DFT results

Compound & Case & Theory & Remark & BE(Zr 3d5/2) relative to E$_{vac}$ of the surface prior to adsorption (single-line experimental calibration) [eV] \\
\hline
OH-terminated m-ZrO$_2$(-111) (4.5 bridging OH nm⁻²) & surface Zr atom (bonded to 6 O, and to F of the adsorbate; 1.6 Å below the adsorbate-free surface's top heavy atom) beside intact adsorbed SF6, θ = 0.75 nm⁻² & HSE06 ΔSCF on r²SCAN+rVV10 geometries & its lab check passed, but had no case like this; its calibration, in a metal, may not carry over; less sure for a transition metal in a compound & 185.92 \\
hydroxylated wurtzite ZnO(0001), with 5.6 bridging OH per nm² & Zr atom (in C9H17N2Zr; bonded to 2 N and 5 C, and to 2 O of the surface) of the adsorbed product of the step O-H* + ZrCp(NMe2)3 → O-Zr(C5H5)(NMe2)2* + HNMe2, coverage 0.92 per nm² & PBEsol ΔSCF on r²SCAN+rVV10 geometries & its lab check passed, but had no case like this; the slab has an unscreened polarization field; the slab's own field lowers the top's lines by roughly 0.2 eV against the substrate's; its calibration, in a metal, may not carry over; the product may have lower forms; less sure for a transition metal in a compound & 183.62 \\